First-principles data

compound	symmetry	method	result	measured
Sr2YSbO6	Fm-3m	hybrid DFT (HSE06)	formation energy -2.71 eV/atom	-
NbI2Cl3	P21	hybrid DFT (HSE06)	computed least direct gap 2.47 eV	-
Pb2(CN2)S	P21/m	DFT (r2SCAN)	computed band gap 1.65 eV	-
Cs3VTe2S2	Fmm2	r2SCAN+rVV10	computed band gap 1.40 eV	-
KBa2Nb3O10	Cmcm	DFT (r2SCAN)	electronic permittivity 4.29; lowest optical vibration 46 cm⁻¹; highest vibration at Γ, with the longitudinal shift 951 cm⁻¹	-
Zr2Al3	Fdd2	DFT (r2SCAN)	density 4.70 g/cm³; energy above competing phases 8 meV/atom; cohesive energy 5.00 eV/atom; states at Fermi level 0.49 per eV per atom	density = 4.7 g/cm³ (X-ray density)
thortveitite-type In2Ge2O7	C2/m	an optimally tuned hybrid (PBE-based)	tuned share of exact exchange at short range 31.6 %; spread of the Wannier function that it's tuned on 0.85 Å²	-
Li2Ni3O5	C2/m	r2SCAN+U	density 5.33 g/cm³; energy above competing phases 30 meV/atom; states at Fermi level 0.18 per eV per atom	-